First-principles data

Calculations on a Si vacancy plus added H near the amorphous SiO2/amorphous InGaZnO4 interface (in the amorphous SiO2, 1.8 Å away from interface 1) with HSE (remark: one site in one model; includes a wider rearrangement of the stack; the passivant doesn't stay bonded at the defect; its depth differs with its charge; not checked against measurements) yield a hydrogen binding energy with respect to interstitial H 4.1 Å into amorphous SiO2 (positive = bound), Fermi level at the valence-band maximum of amorphous InGaZnO4 of 0.26 eV.